First-principles data

Calculations on Mo impurity in hafnium monocarbide in Fm$\bar{3}$m (chemical-potential range limited by precipitation of the pure elements or by vacancies forming spontaneously, without other compounds as competing phases) with RPBE on r2SCAN geometries (remark: the same calculation in r2SCAN missed its lab check; this route is in doubt) yield a Hf-rich equilibrium activation enthalpy of diffusion via V_Hf, with its most stable site as the zero of energy of 12.01 eV and an equilibrium activation energy Q for diffusion via Hf vacancies in the C-rich limit, measured from its lowest-energy site of 10.89 eV. With PBEsol on r2SCAN geometries, we obtain for dissolved Pd in HfN in Fm-3m (rich limits set by the pure elements or spontaneous vacancies, ignoring other compounds) (remark: the same calculation in r2SCAN missed its lab check) a Hf-rich equilibrium activation enthalpy of diffusion via V_Hf, with its most stable site as the zero of energy of 5.65 eV, an equilibrium activation energy Q for diffusion via N vacancies in the Hf-rich limit, measured from its lowest-energy site of 3.35 eV, an equilibrium activation energy Q for diffusion via Hf vacancies in the N-rich limit, measured from its lowest-energy site of 3.04 eV and a N-rich equilibrium activation enthalpy of diffusion via V_N, with its most stable site as the zero of energy of 8.32 eV.